Compound	Symmetry	Method	Theoretical density [g/cm3]	Average nearest-neighbor distance ⟨d<sub>NN</sub>⟩ [Å]	Lattice constant a [Å]	b-axis length [Å]	c-axis lattice parameter [Å]	Angle β between the conventional lattice vectors a and c [deg]
Ga<sub>3</sub>AlAs<sub>2</sub>Bi<sub>2</sub>	Cm	PBEsol	6.199	2.528	14.01	4.236	7.368	99.97